Simulation summary

Calculations on the process SiH<sub>3</sub>(CH<sub>3</sub>) + H<sub>2</sub>O<sub>2</sub> → SiH<sub>2</sub>(OH)(CH<sub>3</sub>) + H<sub>2</sub>O in the aqueous phase (1 mol dm⁻³ in pure water, undissociated forms, no explicit solvent) with r²SCAN-D4/SMD//B3LYP-D4 (remark: checked against only a few measurements) yield a Gibbs energy of reaction at 25 °C of -419.3 kJ/mol.
With DD-PBE0 on HSE06 geometries, we obtain for Mg on Zr's site next to N on O's site in monoclinic ZrO2 (P21/c) (charge 0, spin 1/2, on the O site with 3 Zr at a mean 2.09 Å, about C1 symmetry, nucleus: Mg with 6 O at 2.01 to 2.30 Å and 1 N at 2.39 Å, part of the defect, 2.39 Å from the atom with the most spin) (remark: the isotropic part lacks core polarization) an isotropic ²⁵Mg hyperfine coupling a of 2.71 MHz and an axial ²⁵Mg hyperfine coupling b (A∥ = a + 2b) of -0.27 MHz.
Calculations on the product complex of the gas-phase protolysis TaH3Cp2 + N2H4 → TaH3(NH2NH)Cp + CpH (spin multiplicity 1) with r²SCAN-D4//ωB97X-D3(BJ) (remark: not checked against measurements) yield an enthalpy at 298 K relative to the separated reactants of 59.5 kJ/mol.
Calculations on the reaction Ir(EtCp)(chd)* → Ir(cyclo[CH2CHCHCHCHCH])(EtCp)* + H* on Ir(211) precovered with 1.6 (EtCp) per nm² (1.82 nm² cell, chd: 1,3-cyclohexadiene) with optB88-vdW//rev-vdW-DF2 (remark: the same calculation in rev-vdW-DF2 missed its lab check on clean surfaces' barriers) yield an energy of the transition state relative to the gas-phase reactant of -2.48 eV.
Calculations on P on Si's site next to Sc on Si's site in 4H-SiC (P63mc) (4H polytype, charge +1, spin 1/2, on the quasi-cubic site of Si and the quasi-cubic site of Si, about C1 symmetry, nucleus: C with 4 Si at 1.87 to 1.90 Å, 2.81 Å from the atom with the most spin) with DD-PBE0 on HSE06 geometries yield an isotropic ¹³C hyperfine coupling a of 9.86 MHz, an axial ¹³C hyperfine coupling b (A∥ = a + 2b) of 7.17 MHz and a net spin on the atom (in its Voronoi cell) of 0.064 electrons.
Calculations on HCOOH adsorbed on bare In0.5Ga0.5As(110) (coverage 0.69 per nm², intact) with ωB97M-V//r²SCAN+rVV10 (remark: the same calculation in r2SCAN+rVV10 missed its lab check; the alloy is an ordered stand-in) yield an adsorption energy (negative if bound) of -0.89 eV.
Calculations on gaseous InFI (name: fluoroiodoindium) with binary-encounter-Bethe (BEB) theory on G0W0 levels//ωB97X-D3(BJ) (remark: this method missed its lab check) yield a peak total electron-impact ionization cross section of 10.6 Å².
Calculations on the etch step CH2F2(g) → CH2F (on 1 O and 1 Y) + F (on 3 Y) (CH2F2 breaking its C-F bond) on pristine bixbyite Y<sub>2</sub>O<sub>3</sub>(111) (simulation cell of 1.94 nm²) with transition-state theory on RPBE//r²SCAN+rVV10 (remark: not checked against measurements) yield a log10 of the rate of crossing the barrier in s⁻¹ (from the gas at 1 Torr, per free site, 250 °C) of -9.6, a log10 of the rate of crossing the barrier in s⁻¹ (from the gas at 1 Torr, per free site, 600 °C) of -4.6, a log10 of the rate constant of crossing the barrier in s⁻¹ (from the adsorbed state, 25 °C) of -10.1 and a log10 of the rate constant of crossing the barrier in s⁻¹ (from the adsorbed state, 250 °C) of -0.1.